tetragonal Na2AgCl3 [I4/mmm] was studied in AM05, where its elastic constant C13 equals 16.47 GPa, its elastic constant C33 equals 52.26 GPa, its elastic constant C44 equals 9.70 GPa, its ν_VRH equals 0.307, its polycrystalline longitudinal elastic wave velocity v_l equals 3.713 km s⁻¹ and its S-wave velocity of the polycrystalline material equals 1.959 km s⁻¹.